Calculated properties

Compound; Symmetry; Case; Theory; Electronic DOS in a window of about ±0.4 eV centered on the Fermi energy [states/eV per atom]
rhombohedral CaCuZnAl intermetallic; R3m; neutral missing Zn atom (v_Zn), 32-atom cell; HISS; 0.308